compound & symmetry & case & functional & result \\
\hline
LiZnPO$_{4}$ (lithium zinc orthophosphate) & I$\bar{4}$ & under uniaxial strain of -0.5% in the [100] direction & r²SCAN+D3(BJ)-ATM & mean electronic relative permittivity 2.597; long-wavelength refractive index (mean over directions) 1.611 \\
SnB$_{2}$TiO$_{6}$ & R$\bar{3}$ & (11$\bar{2}$0)-plane biaxial strain: -0.8% & HSE06 hybrid DFT & calculated band gap 3.09 eV \\
In4PSb3 & P3m1 & - & HSE06 hybrid DFT & elastic constant C33 99.16 GPa; elastic constant C44 20.68 GPa; Poisson's ratio (Hill average) 0.281; Vickers hardness (empirical estimate) 3.711 GPa; longitudinal speed of sound in a polycrystal 3.853 km/s; transverse speed of sound in a polycrystal 2.125 km/s \\
AgPt$_{2}$Nb & P4/mmm & - & r2SCAN meta-GGA & volume 16.4 Å³/atom \\